We ran DFT (r2SCAN) on Y3Pd4In2 in C2/m and found that its C44 is 38.9 GPa, its C55 is 31.2 GPa, its C66 is 37.6 GPa, its C15 is 3.8 GPa, its C25 is 11.5 GPa and its C35 is 7.3 GPa.